DFT results

monoclinic Ti2CoNiPt4Al4 (No. 8) | DFT-HSE06 (remark: doubtful: it includes the strain energy of another functional's geometry) | ΔH_mix relative to TiCoPt2Al2 (Amm2) and TiNiPt2Al2 (Amm2) 0.579 meV per atom